* rutile (titanium dioxide), Hg_Ti, total magnetization (μB): 0 for q = 0, 1 for q = -1, metastable minimum for q = -1: HISS (remark: one charge is never the lowest (negative U); the carrier changes its orbital on the way; depends on the cell's size; from an extrapolated curve; such barriers missed their lab check, and real ones can be far lower) electron capture barrier Eb (classical, CCD, initial charge state q = 0) 0.03 eV, Marcus electron-capture barrier, q = 0 0.02 eV
* m-hafnium oxide, V_O–C_O center, 4-fold Hf-coordinated O site (mean distance 2.20 Å) and 3-fold Hf-coordinated O site (mean distance 2.08 Å), total magnetic moment 1 μB for q = +3 and 0 μB for q = +2, metastable configuration for q = +3: r²SCAN (remark: it has rearranged away from the named sites; one charge is never the lowest (negative U); this method missed its lab check) (2+/3+) thermodynamic transition level above the valence band edge 1.25 eV, (2+/3+) thermodynamic transition level below the conduction band edge 3.33 eV